trigonal Ge2Sb2Te5 (0001) covered by tetragonal RbN3 (100) by r2SCAN+rVV10 → work of separation 0.22 J/m2, shortest distance across the interface 3.41 Å, interface dipole barrier -0.24 eV
film of tetragonal Sr2Nb5O9 (001) on half-Heusler NbFeSb (100) by r2SCAN+rVV10 with HSE06 band edges (remark: this method failed a lab check: a barrier's change between two metals on one substrate) → n-SBH 0.13 eV, p-SBH 1.13 eV
GaN/In0.25Al0.1875Ga0.5625N on GaN(0001) by HSE06 + SOC → conduction band offset (In0.25Al0.1875Ga0.5625N relative to GaN) -0.459 eV, computed energy gap of GaN 3.223 eV, computed energy gap of In0.25Al0.1875Ga0.5625N 2.684 eV
spinel ZnAl2S4 (111) covered by xenotime TbPO4 (100) by r2SCAN+rVV10 → work of separation 1.03 J/m2, shortest distance across the interface 1.78 Å, interface dipole barrier -0.05 eV
Ti (0001) deposited on B-terminated MgB2 (0001) by r2SCAN+rVV10 → metal–substrate distance 1.54 Å
F-43m GaP(110) on I-42d ZnGeAs2(110) by r2SCAN+rVV10 with dielectric-dependent hybrid r2SCAN band edges (remark: not checked against measurements) → valence band offset (GaP relative to ZnGeAs2) -0.65 eV, conduction band offset (GaP relative to ZnGeAs2) 0.68 eV
monoclinic In2Ge2O7 (110) covered by tetragonal Ni3P (110) by r2SCAN+rVV10 (remark: this method failed a lab check: work of separation) → work of separation 1.31 J/m2
Fe/N-terminated diamond (001) interface by r2SCAN with HSE06 band edges (remark: this method failed its lab check) → n-SBH 2.84 eV, p-SBH 2.46 eV